## ordered Ga0.2Al0.8As0.8P0.2 in I-4
PBE+D3(BJ) results
remark: doubtful: it includes the strain energy of another functional's geometry
GaAl4As5–GaAl4P5 mixing energy (I-4 endmembers as reference): -0.092 meV/atom

## ordered Ga0.2Al0.8As0.4P0.6 in P1
SevenNet-l3i5+D3(BJ) (machine-learned potential) results
GaAl4As5–GaAl4P5 mixing energy (I-4 endmembers as reference): -2.112 meV/atom